DFT results

DFT (r2SCAN) predicts that orthorhombic BaPtSr (space group Pnma, no. 62) has a formation energy of -0.65 eV per atom.